Simulation summary

- β-ZrF4(100) decorated with a single ZrF4 unit, ligand transfer F* + SiCl4 → Cl* + SiFCl3, which hands Cl to the added Zr atom (originally bonded to 6 F), 1.54 nm² surface cell: r²SCAN+rVV10 transition-state Bader charge of the reacting Zr atom 2.82 e, transition-state Bader charge of the reacting F atom -0.84 e, transition-state Bader charge of the reacting Si atom 3.04 e, transition-state Bader charge of the reacting Cl atom -0.64 e